1. eta-Zr4Ru2N, Zr-site Hf (6-fold site), 1 in 16: PBEsol substitution energy -0.26 eV
2. hexagonal ScGa3C3 (P-6m2): PET-MAD-S 1.6 (machine-learned potential) volume 14.1 Å³/atom
3. tetragonal ordered Hf0.5Zr0.5O2 (I4_1/a): GW (G0W0 from PBEsol) calculated band gap 5.99 eV
4. (010) monoclinic InGaAlP3 surface (Cm), 8.0 Å film: revPBE+D3(BJ) calculated band gap 1.53 eV
5. Cd3HgS2Se2 (Pm), Al substituting for Hg, 1 in 4: PBE lattice constant a 7.001 Å, lattice constant b 4.312 Å, lattice constant c 7.414 Å, mean distance from the doped site to its 4 nearest neighbours 2.355 Å, change in volume per atom -0.698 %
6. InGaAl2O6 (R3), neutral Ga vacancy, 40-atom cell: revPBE+D3(BJ) net spin moment of the cell 3 μB, largest spin moment on one atom 0.470 μB
7. CsRbPdBr3Cl3 (C2): PBEsol (remark: doubtful: the cell and its end members may not have kept one structure) energy of mixing from CsRbPdCl6 and CsRbPdBr6 in the F-43m structure 3.200 meV/atom
8. matlockite (PbFCl) (P4/nmm), (100) surface, 6.1 Å film: HSE06@PBE ionization energy 6.97 eV